Calculated properties

The (V_O–N_O) defect complex in MgO (magnesium monoxide) (charge +1, atom: O with 6 Mg at 2.07 to 2.19 Å, 2.9 Å from the defect) was studied in PBEsol ΔSCF on r²SCAN geometries (remark: such values missed their lab check), where its EB(O 1s) − EB(O 1s, perfect crystal) equals 0.51 eV.
Within PBEsol ΔSCF on r²SCAN geometries, F_O in quartz-type germanium oxide (charge +1, atom: O with 2 Ge at 1.72 to 1.78 Å, 2.8 Å from the defect) (remark: such values missed their lab check) is found to have an EB(O 1s) − EB(O 1s, perfect crystal) of 1.09 eV.
An O atom (neighbours Ga at 1.87 Å (which has 4 O), Ga at 1.91 Å (4 O), In at 2.22 Å (6 O), In at 2.46 Å (6 O); 2.22 Å from the defect) at an O vacancy (charge +2; the missing O was bonded to 1 In and 2 Ga; nearest metals Ga at 2.0 Å, In at 2.1 Å, Ga at 2.3 Å, Zn at 2.7 Å and In at 3.4 Å) in amorphous In-Ga-Zn-O (In:Ga:Zn = 3:1:1) was studied in r²SCAN ΔSCF (remark: not checked against measurements; a learned potential made the glass; without the cell's charged background, about 0.2 eV higher per unit of positive charge), where its O 1s chemical shift in binding energy, referenced to the average of all O sites in the defect-free film equals 0.94 eV.
Ge_La in hexagonal lanthanum(III) oxide (P-3m1) (charge -1, atom: O with 1 Ge at 1.91 Å and 3 La at 2.48 to 2.62 Å, 1.9 Å from the defect) was studied in PBEsol ΔSCF on r²SCAN geometries (remark: such values missed their lab check), where its O 1s BE shift referenced to the same crystallographic site in the pristine host equals 0.29 eV and its O 1s XPS chemical shift vs. the mean of all oxygen sites in the defect-free crystal equals 0.42 eV.
An O atom (of a hydroxyl; neighbours Ga at 1.90 Å (which has 4 O), Ga at 1.96 Å (4 O); H at 0.991 Å; 0.99 Å from the defect) at interstitial H (charge -1; as a hydroxyl; nearest metals Ga at 2.4 Å, Ga at 2.5 Å, Ga at 2.5 Å, Ga at 2.7 Å and In at 3.3 Å) in amorphous In-Ga-Zn-O (In:Ga:Zn = 1:3:2) was studied in LAK ΔSCF on r²SCAN geometries (remark: a learned potential made the glass; it may ionize in a larger cell; metals trap two of the electrons, and in HSE06 such forms are almost never as stable as charge +1; without the cell's charged background, about 0.2 eV higher per unit of positive charge), where its O 1s chemical shift in binding energy, referenced to the average of all O sites in the defect-free film equals 1.43 eV.
An O atom (neighbours Zn at 1.89 Å (which has 4 O), Ga at 1.92 Å (4 O), Ga at 1.95 Å (4 O), Zn at 2.09 Å (4 O)) in amorphous In-Ga-Zn oxide (In:Ga:Zn = 1:1:2) (defect-free, quenched sample 6) was studied in HSE06 ΔSCF on r²SCAN geometries (remark: not checked against measurements; a learned potential made the glass), where its O 1s chemical shift in binding energy, referenced to the average of all O sites in the defect-free film equals 1.54 eV.
Within HSE06 ΔSCF on r²SCAN+rVV10 geometries, an O atom (bonded to C; one of 5 alike) of intact adsorbed Mo(CO)6 on fluorinated monoclinic HfO2(-111) surface (18.3 F/nm²) (0.76 nm⁻² coverage) (remark: not checked against measurements; the surface is metastable, as it has a lower form; a bond of the surface opens) is found to have a core-level O 1s binding-energy shift (relative to O bonded to C in gaseous hexacarbonylmolybdenum) of -0.10 eV.
An O atom (bonded to 1 Al at 2.14 Å, 2 Ti at 2.19 to 2.42 Å and 2 Hf at 2.20 to 2.32 Å; bonded to the added Al; 1.4 Å outside the electrode's outer plane that the polarization points towards) at Al on Ti's site (in the electrode's outer plane that the polarization points towards) in a stack of TiN(111)/orthorhombic Hf0.5Zr0.5O2/TiN(111) stack with 5.6 additional O atoms per nm² was studied in PBEsol ΔSCF on r²SCAN geometries (remark: atoms' shifts narrowly missed their lab check; one small model of the interface; the oxide has a head-to-head domain wall), where its O 1s BE shift vs. the same atom without the defect equals 0.05 eV, its O 1s chemical shift due to initial-state effects, relative to the same atom in the defect-free system equals -0.06 eV and its final-state contribution to the O 1s core-level shift relative to the same atom without the defect equals 0.11 eV.
An O atom (of a hydroxyl; neighbours In at 2.12 Å (which has 5 O), Zn at 2.17 Å (5 O), In at 2.37 Å (6 O); H at 0.973 Å; 0.97 Å from the defect) at interstitial H (charge +1; as a hydroxyl; nearest metals Ga at 2.6 Å, Zn at 2.7 Å, In at 2.7 Å, In at 3.0 Å and In at 3.0 Å) in amorphous InGaZnO4 (cooled at 270 K/ps) was studied in HSE06 ΔSCF on r²SCAN geometries (remark: a learned potential made the glass; includes a lasting rearrangement of the glass; without the cell's charged background, about 0.2 eV higher per unit of positive charge), where its O 1s chemical shift in binding energy, referenced to the average of all O sites in the defect-free film equals 1.67 eV.
Within PBEsol ΔSCF on r²SCAN geometries, the (H_i–C_O) defect complex in monoclinic gallia (charge +1, on the O site with 3 Ga at 1.84 to 1.94 Å, atom: O with 1 H at 1.05 Å, 3 Ga at 1.91 to 2.13 Å and 1 O at 2.48 Å, 1.0 Å from the defect) (remark: such values missed their lab check) is found to have an O 1s BE shift referenced to the same crystallographic site in the pristine host of 1.69 eV and an O 1s XPS chemical shift vs. the mean of all oxygen sites in the defect-free crystal of 1.80 eV.
An O atom (bonded to 1 Si at 1.67 Å and 2 Al at 1.79 to 2.00 Å; 3.0 Å into the amorphous Al2SiO5 from the interface at the N face (000-1) of GaN) in a stack of Al2SiO5/GaN(0001) stack was studied in r²SCAN ΔSCF on HSE06 geometries (remark: atoms' shifts narrowly missed their lab check; one small model of the interface), where its O 1s binding energy shift relative to the average inside the amorphous Al2SiO5 equals 0.06 eV.
Within PBEsol ΔSCF on HSE06 geometries, an O atom (bonded to 1 Zn at 2.06 Å and 3 Hf at 2.15 to 2.20 Å; 4.7 Å from the defect's centre; 2.6 Å into the amorphous HfO2 from the interface) at an O vacancy (charge +2; 5.8 Å into the amorphous HfO2 from the interface) in a stack of all-amorphous HfO2-on-InGa3Zn2O8 stack (remark: atoms' shifts narrowly missed their lab check; one small model of the interface; includes this model's interface dipole) is found to have an O 1s core-level shift with respect to the mean binding energy in the interior of a-InGa3Zn2O8 without the defect of 0.19 eV, an oxygen 1s chemical shift excluding final-state screening, referred to the average photoemission line inside the amorphous InGa3Zn2O8 film without the defect of 0.18 eV and a core-hole screening part of the oxygen 1s XPS peak shift from the mean position inside the defect-free amorphous InGa3Zn2O8 layer of 0.01 eV.
An O atom (bonded to 1 Ti at 1.97 Å and 3 Hf at 2.10 to 2.82 Å; 3.1 Å from the defect's centre; 2.1 Å into the monoclinic HfO2(010) from the electrode's outer plane) at an N vacancy (in the electrode's outer plane) in a stack of monoclinic HfO2(010) sandwiched between TiN(001) electrodes with an excess of 3.7 O atoms/nm² was studied in LAK ΔSCF on r²SCAN geometries (remark: atoms' shifts narrowly missed their lab check; one small model of the interface), where its O 1s BE shift vs. the same atom without the defect equals 0.17 eV.
Within PBEsol ΔSCF on r²SCAN+rVV10 geometries, an O atom (bonded to N, and to Si of the surface) of intact adsorbed N2O on clean (010)-oriented NiSi surface (Pnma convention, b shorter than a and c) (0.89 nm⁻² coverage) (remark: not checked against measurements; the thin slab distorts; the surface is metastable, as it has a lower form; at best metastable, as a reacted form is lower; a bond of the surface opens) is found to have an O 1s BE shift (after adding the work function of the surface without adsorbates, reference: O attached to N in N2O vapor) of -5.85 eV.
An O atom (bonded to 2 Hf at 1.92 to 1.94 Å with an angle of 154°; 0.6 Å into the monoclinic HfO2 from the interface) in a stack of monoclinic HfO2(001) on amorphous SiO2 was studied in r²SCAN ΔSCF on HSE06 geometries (remark: atoms' shifts narrowly missed their lab check; one small model of the interface), where its EB(O 1s) − mean EB(O 1s, monoclinic HfO2 interior) equals -0.64 eV.
As on O's site in wurtzite ZnO (P63mc) (charge -1, atom: O with 4 Zn at 1.95 to 2.00 Å, 3.4 Å from the defect) was studied in HSE06 ΔSCF on r²SCAN geometries (remark: such values missed their lab check), where its EB(O 1s) − EB(O 1s, perfect crystal) equals -0.64 eV.
Within LAK ΔSCF on r²SCAN geometries, an O atom (neighbours Ga at 1.94 Å (which has 4 O), Ga at 1.95 Å (4 O), Ga at 2.06 Å (5 O), Zn at 2.31 Å (5 O)) in amorphous In-Ga-Zn-O (In:Ga:Zn = 1:4:1) (melt-quench model no. 1, without defects) (remark: not checked against measurements; a learned potential made the glass) is found to have an O 1s chemical shift in binding energy, referenced to the average of all O sites in the defect-free film of 1.09 eV.
Within HSE06 ΔSCF, an O atom (bonded to 2 Al at 1.70 to 1.73 Å with an angle of 133°; 1.5 Å from the defect's centre; 4.9 Å into the amorphous Al2O3 from the interface at the Ga face (0001) of Al0.25Ga0.75N) at an O vacancy (charge +1; spin moment 1 μB; 4.8 Å into the amorphous Al2O3 from the interface at the Ga face (0001) of Al0.25Ga0.75N) in a stack of Al2O3/Al0.25Ga0.75N(0001) stack (remark: atoms' shifts narrowly missed their lab check; one small model of the interface; the glass has partly ordered; the mean of any spin-split line; atoms move off their sites) is found to have an O 1s BE shift vs. the same atom without the defect of 0.72 eV.
An O atom (bonded to 2 Al at 1.79 to 1.89 Å and 1 Zn at 1.90 Å; 2.9 Å from the defect's centre; 0.1 Å into the amorphous InGaZn4O7 from the interface) at C on O's site with added H (charge +3; 1.8 Å into the amorphous InGaZn4O7 from the interface) in a stack of amorphous Al2O3 on amorphous InGaZn4O7 was studied in HSE06 ΔSCF (remark: atoms' shifts narrowly missed their lab check; one small model of the interface; includes a wider rearrangement of the stack; a lower structure may be missing), where its O 1s core-level shift with respect to the mean binding energy in the interior of a-InGaZn4O7 without the defect equals 0.56 eV.
An O atom (bonded to 3 Al at 1.77 to 1.90 Å; 1.6 Å into the amorphous Al2O3 from the interface) in a stack of Al2O3 on As-terminated In0.5Ga0.5As(001) was studied in PBEsol ΔSCF on HSE06 geometries (remark: atoms' shifts narrowly missed their lab check; one small model of the interface; the alloy is an ordered stand-in), where its O 1s binding energy shift relative to the average inside the amorphous Al2O3 equals -0.54 eV, its initial-state ΔBE(O 1s) vs. mean line in the a-Al2O3 interior equals -0.26 eV and its final-state part of the O 1s CLS (vs. a-Al2O3 interior mean) equals -0.28 eV.
Within HSE06 ΔSCF, an O atom (bonded to 1 Al at 1.81 Å and 2 Zr at 2.12 to 2.14 Å; 0.1 Å into the amorphous Al2O3 from the interface) in a stack of all-amorphous ZrO2-on-Al2O3 stack (remark: atoms' shifts narrowly missed their lab check; one small model of the interface; includes this model's interface dipole) is found to have an O 1s binding energy shift relative to the average inside the amorphous ZrO2 of 0.18 eV.
Within PBEsol ΔSCF on r²SCAN geometries, an O atom (bonded to 2 Si at 1.70 Å and 1 Ta at 2.72 Å; 2.6 Å into the amorphous SiO2 from the electrode's outer plane) in a stack of TaN(001)/a-SiO2/TaN(001) (+4.0 O/nm²) (remark: atoms' shifts narrowly missed their lab check; one small model of the interface; the shift's zero is unsure by a few tenths of an eV) is found to have an O 1s core-electron binding energy shift (ΔCEBE), zeroed at the mean for amorphous SiO2 lying 3 to 5.5 Å from the metal of 0.22 eV, an O 1s core-level shift in the initial-state approximation with respect to the mean line in the amorphous SiO2 between 3 and 5.5 Å from the metal of 0.89 eV and a final-state screening component of the O 1s XPS shift relative to the mean line 3–5.5 Å into the amorphous SiO2 from the metal of -0.67 eV.
Within r²SCAN ΔSCF, an O atom (neighbours Ga at 1.82 Å (which has 4 O), Ga at 1.85 Å (4 O), Zn at 2.05 Å (5 O)) in amorphous Ga-Zn oxide (Ga:Zn = 5:1) (defect-free, quenched sample 2) (remark: not checked against measurements; a learned potential made the glass) is found to have an O 1s chemical shift in binding energy, referenced to the average of all O sites in the defect-free film of -0.08 eV.
An O atom (neighbours Ga at 1.81 Å (which has 4 O), Ga at 1.99 Å (5 O), In at 2.10 Å (6 O)) in In-Ga-O in the amorphous phase (In:Ga at. ratio 3:1) (melt-quench model no. 2, without defects) was studied in r²SCAN ΔSCF (remark: not checked against measurements; a learned potential made the glass), where its O 1s chemical shift in binding energy, referenced to the average of all O sites in the defect-free film equals 0.19 eV.
An O atom (bonded to 2 Si of the surface) of reacted N2O (split into N2 (with no bond to the surface) and O (on Si)) on clean Si(100)-p(2×2) with buckled dimers (0.85 nm⁻² coverage) was studied in r²SCAN ΔSCF on r²SCAN+rVV10 geometries (remark: not checked against measurements; other products may be lower), where its ΔEB(O 1s) relative to N-bonded O in N2O gas equals -5.56 eV, its initial-state contribution to the O 1s core-level shift relative to O bonded to N in gas-phase N2O equals -1.86 eV and its screening term in ΔEB(O 1s) relative to N-bound O in N2O(g) equals -3.70 eV.
An O atom (bonded to 1 Al at 1.82 Å and 2 Ga at 1.84 to 1.89 Å; 0.3 Å into the amorphous InGaZnO4 from the interface) in a stack of amorphous Al2O3 on amorphous InGaZnO4 was studied in HSE06 ΔSCF (remark: atoms' shifts narrowly missed their lab check; one small model of the interface), where its O 1s binding energy shift relative to the average inside the amorphous InGaZnO4 equals 0.02 eV.
An O atom (bonded to 2 Si at 1.62 to 1.66 Å with an angle of 144°; 3.2 Å from the defect's centre; 1.7 Å into the amorphous SiO2 from the interface) at a Si dangling bond (backed by three Si, a model of the Pb1 centre) (charge -1; 0.3 Å into the Si from the interface) in a stack of nitrided SiO2 layer on (001)-oriented Si was studied in r²SCAN ΔSCF on HSE06 geometries (remark: atoms' shifts narrowly missed their lab check; one small model of the interface), where its O 1s core-level shift with respect to the mean binding energy in the interior of a-SiO2 without the defect equals -1.32 eV.
An O atom (in C5H9O2; bonded to C, and to Si of the surface) of reacted tBuCOOH (split into C5H9O2 (on Si) and H (on O)) on SiO2 (amorphous, dried, strained and exposed Si, free OH: 1.4/nm²) (0.69 nm⁻² coverage) was studied in HSE06 ΔSCF on r²SCAN+rVV10 geometries (remark: not checked against measurements; one small patch, and a learned potential made the glass; the surface is metastable, as it has a lower form; other products may be lower), where its core-level O 1s binding-energy shift (relative to O bonded to C in gaseous tBuCOOH) equals 1.20 eV.
Within PBEsol ΔSCF on HSE06 geometries, an O atom (bonded to 1 Si at 1.58 Å and 1 Ga at 1.81 Å with an angle of 133°; 2.9 Å from the defect's centre; 3.2 Å into the amorphous SiO2 from the interface at the N face (000-1) of GaN) at interstitial H (charge -1; 4.0 Å into the amorphous SiO2 from the interface at the N face (000-1) of GaN) in a stack of slab of GaN with SiO2-covered polar faces (remark: atoms' shifts narrowly missed their lab check; one small model of the interface; atoms move off their sites; not converged with the cell's size) is found to have an O 1s core-level shift with respect to the mean binding energy in the interior of a-SiO2 without the defect of -2.05 eV and an oxygen 1s chemical shift excluding final-state screening, referred to the average photoemission line inside the amorphous SiO2 film without the defect of -1.42 eV.
Within r²SCAN ΔSCF on HSE06 geometries, the mean line of the regular O atoms inside the amorphous SiO2 on the channel's lower face in a stack of HfO2 on SiO2/Si(001) (remark: one small model of the interface; includes this model's interface dipole) is found to have a ΔEB(O 1s) relative to the average inside the amorphous SiO2 on the upper channel face of 0.05 eV.
An O atom (of a hydroxyl; neighbours Ga at 1.85 Å (which has 4 O), In at 2.21 Å (6 O); H at 1.000 Å; 1.0 Å from the defect) at interstitial H (charge +1; as a hydroxyl; nearest metals Ga at 2.4 Å, In at 2.6 Å, In at 2.9 Å, Zn at 3.0 Å and Ga at 3.1 Å) in amorphous In-Ga-Zn oxide (In:Ga:Zn = 2:3:1) was studied in LAK ΔSCF on r²SCAN geometries (remark: a learned potential made the glass; includes a lasting rearrangement of the glass; without the cell's charged background, about 0.2 eV higher per unit of positive charge), where its O 1s chemical shift in binding energy, referenced to the average of all O sites in the defect-free film equals 1.18 eV.
Within HSE06 ΔSCF on r²SCAN geometries, an O atom (of a hydroxyl; neighbours Ga at 1.99 Å (which has 5 O), In at 2.23 Å (6 O); H at 0.992 Å; 0.99 Å from the defect) at interstitial H (charge -1; as a hydroxyl; nearest metals Ga at 2.5 Å, In at 2.6 Å, In at 2.7 Å, Ga at 2.8 Å and In at 3.1 Å) in amorphous In-Ga-Zn-O (In:Ga:Zn = 4:1:1) (remark: a learned potential made the glass; metals trap two of the electrons, and in HSE06 such forms are almost never as stable as charge +1; includes a lasting rearrangement of the glass; without the cell's charged background, about 0.2 eV higher per unit of positive charge) is found to have an O 1s chemical shift in binding energy, referenced to the average of all O sites in the defect-free film of 0.69 eV.